At the HISS+SOC level, orthorhombic Co4Hf2SiGe3 (#38) (remark: doubtful: it includes the strain energy of another functional's geometry) shows a ΔH_mix relative to Co2HfSi2 (I4/mmm) and Co2HfGe2 (I4/mmm) of -0.001 meV atom⁻¹.